1. monoclinic BaCr$_2$B$_2$O$_7$ (C2, no. 5): PBE+U magnetic moment 0.0 μB per atom
2. MnCoPdFe (P4mm): PBEsol magnetic moment 2.1 μB per atom